Simulation summary

| crystal | case | method | remark | mean O K-edge centroid energy for O bonded to 2 In, 1 Ga and 1 Zn (5 sites, 528–548 eV window, 1 eV broadening, calibrated against the experimental ZnO peak) [eV] | centroid of the O K-edge X-ray absorption spectrum from 528 to 548 eV, broadened by 1 eV, aligned to the experimental peak of ZnO and averaged over the 3 O sites coordinated by 2 In and 2 Zn [eV] | centroid of the O K-edge X-ray absorption spectrum from 528 to 548 eV, broadened by 1 eV, aligned to the experimental peak of ZnO and averaged over the 3 O sites coordinated by 3 In and 1 Zn [eV] | centroid of the O K-edge X-ray absorption spectrum from 528 to 548 eV, broadened by 1 eV, aligned to the experimental peak of ZnO and averaged over the 7 O sites coordinated by 1 In and 2 Ga [eV] | mean O K-edge centroid energy for O bonded to 1 In, 1 Ga and 1 Zn (8 sites, 528–548 eV window, 1 eV broadening, calibrated against the experimental ZnO peak) [eV] |
|---|---|---|---|---|---|---|---|---|
| a-InGaZnO₄ (cooling rate 3 K/ps) | random O atom, pristine structure | r2SCAN with a full core hole | such values missed their lab check; a learned potential made the glass | 538.37 | 538.33 | 538.22 | 538.67 | 538.55 |